Calculated properties

HSE06@PBE run on tetragonal Sr2ZrSnO6 (I4/m, No. 87), under biaxial strain of -1.6% in the (100) plane finished: theoretical lowest direct band-gap energy E_dir = 6.236 eV
PBE0@PBE run on Rb3Cl2Br (P-3m1) finished: theoretical lowest direct band-gap energy E_dir = 6.542 eV
HSE06@PBE run on hexagonal ordered Ge1.5Si1.5N4 (P-6, No. 174), -2% [11-20] uniaxial strain finished: theoretical energy gap = 4.8 eV
GFN1-xTB (tight binding) run on 3R-MoSSe (R3m, No. 160) (remark: doubtful: it relaxed to a cell whose proportions differ from the given one's by over 8%) finished: directionally averaged hole effective mass (harmonic mean) = 1.137 mₑ
PBEsol run on cubic manganese telluride (Fm-3m, No. 225), magnetic ordering: ferromagnetic finished: near-Fermi-level density of states (DOS, window half-width ≈ 0.4 eV) = 0.756 states/eV per atom, spin polarisation in the vicinity of the Fermi level = -36.94 %, highest spin moment of any atom = 3.939 μB [experiment: MnTe (NiAs type, P63/mmc): ordered moment 5 μB (for Mn)]
RPBE run on cubic Mn3Ge (Pm-3m, No. 221) finished: ΔEf = 0.0 eV atom⁻¹
PBE run on monoclinic ordered Sn0.125Ge0.125Si0.75 (Cm, No. 8), under biaxial strain of +0.8% in the (010) plane finished: cell parameter a = 13.36 Å, b-axis length = 3.982 Å, lattice parameter c = 6.979 Å, crystal density = 3.268 g/cm^3, average nearest-neighbour interatomic distance = 2.414 Å, shortest Ge–X distance (X in the first shell) = 2.403 Å
SCAN run on tetragonal lithium indium oxide finished: electron effective mass = 0.30 mₑ